{"compound": "Zn2Mg2CsAs3", "space_group": "P-4m2", "system": "V_Cs^0 defect, 32-atom cell, from the pure elements", "method": "GGA-PBEsol", "formation energy [eV]": 2.73}
{"compound": "InAgSr3", "system": "thin (001)-oriented layer, about 11 Å thick ({110} on the underlying tetragonal axes), with Sn for the outermost In", "method": "GGA-PBEsol", "remark": "doubtful", "DOS within ~0.2 eV of EF [states/eV per atom]": 0.746}
{"compound": "GaPdMg", "space_group": "Pnma", "system": "(010) facet, 4.2 Å film", "method": "GAM", "computed energy band gap [eV]": 0.00}
{"compound": "MoSnTe4", "space_group": "P-6m2", "system": "H_i^0 defect, 24-atom cell, from the pure elements", "method": "DFT-LDA", "remark": "doubtful: it includes the strain energy of another functional's geometry", "formation energy [eV]": 0.31}